{"compound": "LaB₂C₂", "space_group": "I4/mcm, no. 140", "method": "HSE06 hybrid DFT", "computed energy gap [eV]": 0.0}
{"compound": "potassium cadmium zirconium oxide K₂CdZrO₄", "space_group": "I4̄, no. 82", "method": "optB86b-vdW", "remark": "doubtful: it includes the strain energy of another functional's geometry", "enthalpy of formation [eV/atom]": -2.2}
{"compound": "intermetallic Pt₅Sn₂", "space_group": "P4/mmm, no. 123", "method": "M06-SX", "computed energy gap [eV]": 0.0}
{"compound": "cubic perovskite RbZnF₃", "space_group": "Pm3̄m, no. 221", "method": "PET-MAD-S 1.6 (machine-learned potential)", "enthalpy of formation [eV/atom]": -2.8}
{"compound": "Th₂NAsO", "space_group": "P3m1, no. 156", "system": "+1.5% biaxial strain in the (0001) plane", "method": "r2SCAN meta-GGA", "elastic strain energy [meV/atom]": 6.438, "mean biaxial stress (tension positive) [GPa]": 3.336}
{"compound": "intermetallic Ti₃Ni₃In₂Ga", "space_group": "Amm2, no. 38", "method": "DFT-LDA", "remark": "doubtful: it includes the strain energy of another functional's geometry", "ΔH_mix relative to TiNiGa (P6̄2m) and TiNiIn (P6̄2m) [meV/atom]": -1.078}
{"compound": "intermetallic PtAu", "space_group": "P4/nmm, no. 129", "system": "2 + 2 superlattice", "method": "r2SCAN meta-GGA", "atomic volume [Å3/atom]": 16}
{"compound": "Ca₂OBrI", "space_group": "C2/m, no. 12", "method": "SevenNet-l3i5 (machine-learned potential)", "atomic volume [Å3/atom]": 29}
{"compound": "Zr₆C₂N", "space_group": "P3̄1m, no. 162", "method": "MACE-MPA-0 (machine-learned potential)", "remark": "without LO-TO splitting", "highest phonon wavenumber at q = 0 (without LO–TO splitting) [cm-1]": 509}
{"compound": "K2AlH5", "space_group": "P4/mmm", "method": "r2SCAN meta-GGA", "lowest zone-centre optic mode frequency (negative when imaginary) [cm-1]": 104.0, "ε∞ (isotropic average)": 2.766, "orientationally averaged refractive index in the long-wavelength limit": 1.663, "birefringence Δn (ne − no)": 0.095}
{"compound": "Si5GeSn4", "space_group": "I-4m2", "system": "at 8 GPa", "method": "GFN1-xTB (tight binding)", "remark": "without LO-TO splitting", "highest phonon wavenumber at q = 0 (without LO–TO splitting) [cm-1]": 420}
{"compound": "scandium indium selenide ScIn₃Se₆", "space_group": "R3, no. 146", "system": "on the lattice of ScIn3S6", "method": "HSE06 hybrid DFT", "computed energy gap [eV]": 1.8}
{"compound": "BaIn₂S₂Se₂", "space_group": "Cccm, no. 66", "method": "DFT (PBEsol)", "bulk modulus K [GPa]": 31}
{"compound": "FeIr2Rh2", "space_group": "Cm", "method": "BLYP", "remark": "not the ground state", "atomic volume [Å3/atom]": 15}
{"compound": "intermetallic YZrBi", "space_group": "P4/nmm, no. 129", "method": "OFR2", "density of electronic states g(E) within roughly 0.2 eV on either side of the Fermi level [states/eV per atom]": 0.844}
{"compound": "Ti2Si5C7", "space_group": "R3m", "method": "DFT (PBEsol)", "conduction-band effective mass [m_0]": 0.52}